Calculated properties

* O₂SeY₂ [P3̄m1], uniaxial [0001] strain of +1%: SevenNet-l3i5 (machine-learned potential) energy relative to the unstrained cell 0.757 meV/atom, uniaxial stress, positive in tension 1.369 GPa
* CsCl-type RuSi, +1.5% equibiaxial strain in (110): PET-MAD-S 1.6 (machine-learned potential) energy relative to the unstrained cell 7.041 meV/atom, mean in-plane stress, positive in tension 5.882 GPa